DFT results

Compound & Case & Theory & Remark & Migration barrier of the pair of substitutional Ta and a vacancy on Rh sites (along [-101]) [eV] & Migration barrier of the pair of substitutional Ta and a vacancy on Rh sites (along [1-21]) [eV] \\
\hline
interface diffusion of Ta along the Rh(111)‖3C-SiC(111) coincidence interface (Si-terminated 3C-SiC) & 4:3 surface unit cells, twist angle 30°, in-plane strain in SiC of 0.7% and 0.7% & r²SCAN & this method missed its lab check; an idealized interface & 2.08 & 2.08 \\